First-principles data

formula  space group  theory  shear modulus [GPa]  Young's modulus [GPa]  Poisson ratio  density [g/cm³]  hydrostatic bulk modulus [GPa]  universal anisotropy index  lab value
rock-salt PrN  Fm-3m  r2SCAN meta-GGA  97.5  238  0.22  7.25  142  0.02  density = 7.46 g/cm³ (rock salt)
Li2CrO4·2H2O  P212121  r2SCAN meta-GGA  18.2  47.1  0.30  2.20  37.8  0.35  density = 2.15 g/cm³ (orthorhombic)
C2InZr4  R-3m  r2SCAN meta-GGA  73.7  185  0.26  6.66  126  1.4  -
Sc10Ga3Bi3  P-62m  r2SCAN meta-GGA  52.5  128  0.22  5.90  74.1  0.07  -
CuGaMg  Imma  r2SCAN meta-GGA  48.7  124  0.27  5.68  88.5  0.42  -
KPbAs  P63mc  r2SCAN+rVV10  15.4  38.7  0.25  5.47  25.5  0.26  -
ordered Cd0.25Zn0.75O  P3m1  r2SCAN meta-GGA  31.3  87.1  0.39  6.04  133  0.46  -
CuRhSe2  R-3m  r2SCAN meta-GGA  22.1  61.2  0.39  6.38  83.2  5.6  -
Ba2NiPdSb2  P-6m2  r2SCAN+rVV10  24.8  65.1  0.31  6.56  56.1  0.27  -
CuGa2Y2  C2/m  r2SCAN meta-GGA  50.7  126  0.24  6.07  79.2  0.08  -
AgGaMgPd  F-43m  r2SCAN meta-GGA  32.8  89.6  0.36  8.09  110  3.3  -
Li2B3O4F3  P212121  r2SCAN meta-GGA  19.2  48.6  0.26  2.13  26.0  2.5  -
Sm(HCO2)3  R3m  r2SCAN meta-GGA  35.5  94.0  0.32  3.70  87.7  0.37  -
CuMg3Pd2  Cmmm  r2SCAN meta-GGA  31.7  85.5  0.35  6.20  93.2  4.6  -
MnTiZr  Imma  r2SCAN meta-GGA  46.7  119  0.27  5.89  85.6  0.08  -
AlB3Fe10  Fm-3m  r2SCAN meta-GGA  82.6  216  0.31  6.82  187  0.01  -
Mn3Si  I4/mmm  r2SCAN meta-GGA  101  247  0.23  6.66  150  0.67  Mn3Si (high temperature form): density = 6.6 g/cm³ (pycnometry)
Mg8RhBi2  C2/m  r2SCAN meta-GGA  9.9  27.6  0.39  4.73  39.9  2.3  -
Ru2Y2Zn  Immm  r2SCAN meta-GGA  36.6  98.8  0.35  7.43  107  0.34  -
Co2MoZn  P4/mmm  r2SCAN meta-GGA  82.5  213  0.29  9.19  169  2.9  -
ordered ZnGa0.5Al1.5  C2/m  r2SCAN meta-GGA  22.0  60.8  0.38  4.96  84.3  0.18  -
brownmillerite GaMnO5Sr2  -  r2SCAN+U  61.9  160  0.29  5.25  126  0.28  -
Mo5TaW6  Immm  r2SCAN meta-GGA  141  363  0.29  15.3  291  0.10  -
Mo4Ta3Ti2  P-3m1  r2SCAN meta-GGA  56.0  154  0.37  11.4  201  0.90  -
CrS3Th  Pnma  r2SCAN meta-GGA  39.3  101  0.29  6.07  77.5  0.38  -
Ca3GeSi3Sr  Pmm2  r2SCAN meta-GGA  37.6  90.8  0.21  3.03  51.7  0.19  -
BaMgCo2F8  P-1  r2SCAN+U  25.5  66.1  0.30  4.22  48.9  1.5  -
AlIr2Y2  C2/c  r2SCAN meta-GGA  38.4  104  0.36  9.61  123  0.37  -
Ni2O7V2  C2/m  r2SCAN+U  49.2  132  0.34  4.24  133  0.27  -
Rh2UO6  P42/mnm  r2SCAN meta-GGA  66.0  180  0.37  8.43  222  2.8  -
O6SrTa2  P4/mmm  r2SCAN meta-GGA  101  263  0.30  7.35  217  1.2  -
AgCu3Ga4Y2  P-4m2  r2SCAN meta-GGA  37.0  98.9  0.34  7.19  100  1.1  -